Calculated properties

We ran LDA on In2Ga3Al3N8 (Cm) (+1% uniaxial strain along [001]) and found that its calculated min. direct gap is 1.248 eV.